Computed values

PBE predicts that aluminum nitride in F-43m has a bulk modulus B of 193 GPa. Experimentally, AlN (hexagonal, P63mc) has a bulk modulus of 207.9 GPa.
PET-MAD-S 1.6 (machine-learned potential) gives SnAgSc<sub>2</sub>N<sub>4</sub> in P-6m2 a bulk modulus B of 153 GPa.
LDA gives ordered Sc<sub>0.5</sub>In<sub>0.5</sub>N in P4/mmm a bulk modulus B of 209 GPa.
PET-OMat-S (machine-learned potential) gives PdCo<sub>2</sub>Si<sub>6</sub> in P-3m1 a bulk modulus B of 140 GPa.
LDA predicts that fcc ruthenium has a bulk modulus B of 362 GPa. In experiments on Ru (hcp, P63/mmc), the bulk modulus is 320.8 GPa.
PET-OMAD-S (machine-learned potential) predicts that ordered CsGe<sub>0.5</sub>Sn<sub>0.5</sub>Cl<sub>3</sub> in P4/mmm has a bulk modulus B of 27 GPa.
MACE-MPA-0 (machine-learned potential) predicts that ordered SnGe<sub>0.5</sub>Si<sub>0.5</sub>O<sub>3</sub> in R3 has a bulk modulus B of 49 GPa.
PET-MAD-S 1.6 (machine-learned potential) predicts that ordered Si<sub>1.5</sub>Ge<sub>0.5</sub>C in I-4m2 has a bulk modulus B of 163 GPa.
PET-OMat-S (machine-learned potential) gives NiCo<sub>3</sub>Si<sub>8</sub> in Pm-3m a bulk modulus B of 160 GPa.
PBEsol+D3 gives ordered Sr<sub>0.5</sub>Ca<sub>0.5</sub>Te in P4/mmm a bulk modulus B of 45 GPa.
PET-OMat-S (machine-learned potential) gives Ba10P5ClBr4 in R-3m a bulk modulus B of 25 GPa.
PBEsol predicts that In<sub>3</sub>Co in P6<sub>3</sub>/mmc has a bulk modulus B of 50 GPa.